Calculated properties

LiAl3, (100) surface slab, about 10 Å thick by DFT-PBE → lattice constant a 4.036 Å, lattice constant b 8.039 Å, mean distance to the nearest neighbour 2.806 Å, height between the outermost atoms 8.728 Å
HfS2 in P63mc, sheet, 4 layers by PBE+D3(BJ) → mean distance to the nearest neighbour 2.543 Å, height between the outermost atoms 20.41 Å, mean spacing of the layers 5.830 Å
TiNbCN in P4/mmm by PET-OMat-S (machine-learned potential) (remark: without LO-TO splitting) → highest zone-center phonon frequency 574 cm-1
Ga3PO7 in R3m, neutral O vacancy (1-fold site), 33-atom cell, from the pure elements by DFT-PBE (remark: doubtful: it includes the strain energy of another functional's geometry) → formation energy 4.30 eV
InAl3P4 in P3m1, No. 156, (11-20) face, 9.9 Å film by DFT-PBE → theoretical band gap 1.63 eV
ZrSnS4 in Imma, (110) surface, 10.2 Å film by DFT-PBEsol → ionization energy 6.17 eV
PbSb2O3S3 in Cm, No. 8, neutral missing Sb atom, 27-atom cell by DFT-r2SCAN → net spin moment of the cell 1 μB, largest spin moment on one atom 0.224 μB
Cd3S2Se in Imm2 by DFT-PBEsol → theoretical smallest direct gap 0.764 eV
Ca3Zr3Sn2C2 in P-4m2, No. 115, neutral Sn-on-Zr antisite (site 2 of 2), 30-atom cell, from the pure elements by PET-OMat-S (machine-learned potential) → formation energy 1.84 eV
ZrTiN2Cl2 in P2/m, No. 10, 2D sheet, 1 layer by DFT (LDA) → electron affinity 5.94 eV
GeSi5N8 in Pm, No. 6 by SCAN → theoretical widest gap near the Fermi level 4.545 eV, theoretical gap between filled and empty levels 4.545 eV
CdInAlO4 in R3m, No. 160 by PW91 → hole mass (harmonic mean over directions) 2.984 m_e